Computed values

1. orthorhombic tantalum arsenide (TaAs) [Cmcm]: vdW-DF-C09 DOS within ~0.4 eV of E_F 0.480 states/eV per atom
2. trigonal AsSeCl [P3m1], atomically thin sheet, 1 layer: r2SCAN+D3(BJ) (remark: doubtful) IP 5.82 eV